Calculated properties

formula, system, theory, remark, result
amorphous ZnSnO3, H on O's site, HSE06, this method missed its lab check; a learned potential made the glass; only 2 of 6 sites gave a value, site-to-site standard deviation of the vertical transition level (0 → +1) relative to the valence band maximum 0.78 eV
"Ge–Sb–Se–S glass (18 at.% Ge, 45 at.% Sb, 6 at.% Se and 31 at.% S)", -, r2SCAN+rVV10, a learned potential made the glass, density 4.79 g/cc
LaO glass (atomic ratio La:O = 40:60), interstitial C atom, HSE06, this method failed its lab check; a learned potential made the glass, site-to-site spread (1σ) of the (+2/0) transition level above the valence band maximum 0.09 eV; site-to-site spread (1σ) of the (-1/-3) transition level above the valence band maximum 0.18 eV; site-to-site spread (1σ) of the (-2/-4) transition level above the valence band maximum 0.26 eV; site-to-site spread (1σ) of the (+2/-2) transition level above the valence band maximum 0.11 eV; site-to-site spread (1σ) of the (+2/-3) transition level above the valence band maximum 0.17 eV
CaMgSiO glass (atomic ratio Ca:Mg:Si:O = 10:10:20:60), "substitutional Cr on the Mg site, avg. over sites", HSE06, this method failed its lab check; a learned potential made the glass; HSE06 spreads holes too much in silica; only 3 of 6 sites gave a value, effective electron–electron correlation energy U (charge state +2) 1.38 eV